First-principles data

When the aqueous equilibrium [Fe(C6H6O7)(H2O)3] ⇌ [Fe(C6H5O7)(H2O)3]⁻ + H⁺ (ligand, in any protonation state: citrate) is calculated with ωB97M-V/C-PCM//B3LYP-D4 with no outer waters and a literature proton hydration energy (remark: the same calculation in ωB97M-V/SMD missed its lab check), the −log Ka at 25 °C is 4.5.